Simulation summary

Mg4NiPt2 in #166; DFT-r2SCAN; DOS at the Fermi level (SOC included): 0.38 per eV per atom; cohesive energy with SOC: 3.67 eV/atom
InPo in P63/mmc; r2SCAN+rVV10; DOS at the Fermi level (SOC included): 0.018 per eV per atom
Ta2NbMn3 in P4/mmm; DFT-r2SCAN; DOS at the Fermi level (SOC included): 0.24 per eV per atom; cohesive energy with SOC: 5.27 eV/atom
PtAg4 in R-3m; DFT-r2SCAN; DOS at the Fermi level (SOC included): 0.32 per eV per atom